Computed values

Within HSE06, SiAs2Te4 (space group P42/m) is found to have a calculated min. direct gap of 1.50 eV and a calculated band gap including spin-orbit coupling of 1.33 eV.
Within HSE06, ZnSnN2 (space group Pmc2_1, orthorhombic) is found to have a calculated min. direct gap of 1.30 eV and a calculated band gap including spin-orbit coupling of 1.30 eV.
Within HSE06, GdWO4Cl (space group C2/m, monoclinic) is found to have a calculated min. direct gap of 4.98 eV.
Within HSE06, Mg27Te16Se7S4 (space group F-43m, cubic) is found to have a calculated min. direct gap of 2.83 eV.